{"compound": "Ti2Zr", "space_group": "Cmcm, No. 63", "method": "DFT (r2SCAN)", "main component V_zz of the EFG tensor at Zr [×10²¹ V/m²]": 3.89, "η_Q(Zr)": 0.62, "absolute value of the nuclear quadrupole coupling constant of zirconium [MHz]": 16.5, "highest pure quadrupole resonance frequency of zirconium [MHz]": 4.66}
{"compound": "InTlGeF6", "space_group": "P3m1, No. 156", "method": "DFT (r2SCAN)", "main component V_zz of the EFG tensor at Ge [×10²¹ V/m²]": 0.92, "η_Q(Ge)": 0.00, "absolute value of the nuclear quadrupole coupling constant of germanium [MHz]": 4.38, "highest pure quadrupole resonance frequency of germanium [MHz]": 0.730}